- Hf0.5Zr0.5O2:Y,P (9.38 and 9.38 cat%, respectively) in the monoclinic P21/c phase, zero stress, one Hf13Zr13Y3P3O64 special quasirandom structure (SQS): r2SCAN+rVV10 (remark: a more distorted form of the stress-free monoclinic phase is lower) effective coordination of P atoms 4.5, average first-shell bond length of P 1.632 Å, effective coordination of O atoms 2.8, average first-shell bond length of O 2.021 Å